First-principles data

At the MS-B86bl level, NaCs2SbBr6 (Fm-3m, #225) shows a cell volume per atom of 40 A^3/atom.
According to GGA-PBEsol, tungsten vanadium nitride (WVN) (P3m1, #156) has a K0 of 301 GPa.
According to DD-RSH-CAM, yttrium tungsten oxide (Y6WO12) (R-3, #148) (-2.4% uniaxial strain parallel to [0001]) has a calculated direct gap Eg,dir of 6.038 eV.
According to PET-OMat-S (machine-learned potential), Sc3ZrTi2Co6 (Cmmm) has a cell volume per atom of 15 A^3/atom.
According to GGA-PBEsol, indium gallium aluminum antimonide (InGa2AlSb4) (Cm, #8) has an aggregate shear-wave velocity VS of 2.277 km/s and a ΘD (elastic) of 242.4 K.
At the GGA-PBEsol level, ScIr2In intermetallic (Fm-3m, #225) shows a K0 of 197 GPa.
At the r²SCAN level, MgTi4SnC2 (P-6m2) shows a unit-cell parameter a of 3.132 Å, a c-axis lattice parameter of 14.31 Å, a volumetric mass density of 4.897 g/cm³ and an average nearest-neighbour interatomic distance of 2.353 Å.
At the GGA-PBEsol level, SrHf2Pt2 intermetallic (I4/mmm, #139) shows a heat of formation of -0.8 eV atom⁻¹.
At the r²SCAN level, cesium rubidium selenide (CsRbSe) (P4_2/mmc, #131) shows a ΘD (elastic) of 114.1 K.
According to HSEsol, Mg3CdS4 (P-43m) (-1.5% uniaxial strain along [001]) has a cell volume per atom of 23 A^3/atom.
At the r²SCAN level, Fe2As2O7 (C2/m, #12) (remark: doubtful: it relaxed to a cell whose proportions differ from the given one's by over 8%) shows a cell volume per atom of 12 A^3/atom.
According to GGA-PBEsol, indium aluminum nitride (InAlN2) (R-3m, #166) has a cell volume per atom of 10 A^3/atom.
According to r²SCAN, LaRhPdAu intermetallic (Pmmm, #47) has a unit-cell parameter a of 3.941 Å, a lattice constant b of 4.264 Å, a c-axis lattice parameter of 4.482 Å, a volumetric mass density of 12.02 g/cm³ and an average nearest-neighbour interatomic distance of 2.903 Å.
At the vdW-DF3-opt2 level, TiOsCoGa intermetallic (F-43m, #216) (remark: without LO-TO splitting) shows a highest optical phonon frequency at Γ of 259 cm^-1.
According to LDA+U, half-Heusler BiPdEr has a cell volume per atom of 23 A^3/atom.
At the GGA-PBEsol level, InHg2CuTeS3 (P1, #1) shows a heat of formation of -0.3 eV atom⁻¹.